Calculated properties

Q: What does r²SCAN+rVV10 give for monoclinic HfTeS4 (space group C2/m)?
A: The E_exf is 17.0 meV/Å^2, the per-atom exfoliation energy is 69 meV per atom and the ionization potential (IP) of the isolated layer is 6.15 eV.

Q: What does r²SCAN+rVV10 give for HfSe3 (space group Cmcm)?
A: The E_exf is 18.3 meV/Å^2, the per-atom exfoliation energy is 46 meV per atom and the interlayer binding energy for an energetically more favourable stacking is 20.9 meV/Å^2.

Task: estimate the r²SCAN+rVV10 result for monoclinic KSn(C2O4)F (space group P21/c).
Answer: E_exf 19.5 meV/Å^2, per-atom exfoliation energy 39 meV per atom, ionization potential (IP) of the isolated layer 5.89 eV and monolayer EA 2.60 eV

Task: estimate the r²SCAN+rVV10 result for rhombohedral SrGe2P2 (space group R-3m).
Answer: E_exf 45.9 meV/Å^2, per-atom exfoliation energy 120 meV per atom, ionization potential (IP) of the isolated layer 4.89 eV and monolayer EA 3.96 eV